Simulation summary

| compound | symmetry | system | functional | remark | result |
|---|---|---|---|---|---|
| AlBP₂ | No. 160 | - | PBEsol on HSE06 bands+SOC | doubtful | average μh in the strain plane at 300 K 224.7 cm²/(V s); hole mobility μ⊥ at 300 K (perpendicular to the strain plane) 363.9 cm²/(V s) |
| Al₂PAs | No. 115 | -1% biaxial strain in the (001) plane | PBEsol on HSE06 bands+SOC | doubtful | average μh in the strain plane at 300 K 227.8 cm²/(V s); hole mobility μ⊥ at 300 K (perpendicular to the strain plane) 170.7 cm²/(V s) |
| TiSiC₂ | No. 115 | -2.4% biaxial strain in the (110) plane | PBEsol on HSE06 bands+SOC | - | average μh in the strain plane at 300 K 119.5 cm²/(V s) |